DFT results

compound  case  functional  remark  Fermi-level position of the +2/0 charge-state crossover above the β-Ga2O3 VBM [eV]
O vacancy with 2 N in place of 2 O beside it near the interface of amorphous Al2O3 on β-Ga2O3(-201)  1.1 Å into the amorphous Al2O3 from interface 1  hybrid DFT (HSE06)  one site in one model; involves a charge at which two N have bonded as N2 or its anion; the defect moves or rebonds away from this site; includes a wider rearrangement of the stack; this method missed its lab check  3.28